First-principles data

otherwise clean Si₀.₅Ge₀.₅(001)-(2×1) strained to the Si lattice constant (−2.0%), reaction SH* → S* + H* (decomposition of an adsorbed fragment; the group's H moves to a surface Si atom that is two bonds from its site) at the two atoms of one dimer (Si-SH and Si-H), 2.36 nm² supercell by r²SCAN+rVV10 (remark: one random arrangement of the alloy; the reference surface relaxed to a lower form) -> H-Si bond length of the newly formed bond in the product 1.49 Å